{"formula": "hexagonal BiNaZn", "sg": "P6_3mc, no. 186", "xc": "PBEsol", "lowest optical phonon at the zone centre (negative if imaginary) [cm⁻¹]": 55.51}
{"formula": "trigonal Ca2MgSe3", "sg": "P-3m1, no. 164", "xc": "PET-OMAD-S (machine-learned potential)", "lowest optical phonon at the zone centre (negative if imaginary) [cm⁻¹]": 89.92, "mean lattice thermal conductivity at 300 K [W/(m K)]": 6.401, "lattice thermal conductivity across the c axis at 300 K [W/(m K)]": 6.134, "lattice thermal conductivity along the c axis at 300 K [W/(m K)]": 6.935, "mean lattice thermal conductivity at 300 K with a single isotope of each element [W/(m K)]": 6.671}
{"formula": "orthorhombic C2Si5Sn", "sg": "Amm2, no. 38", "xc": "r2SCAN", "lowest optical phonon at the zone centre (negative if imaginary) [cm⁻¹]": 93.24}
{"formula": "anti-CdI2-type dititanium monoxide", "xc": "LDA", "lowest optical phonon at the zone centre (negative if imaginary) [cm⁻¹]": 165.2}